First-principles data

K3RbLi2Bi2 (Pm) was studied in MACE-MPA-0 (machine-learned potential), where its volume equals 38.5 Å³ per atom.
cubic Hf2MoPd (Fm-3m, cubic) was studied in MS2, where its energy of formation equals -0.44 eV per atom.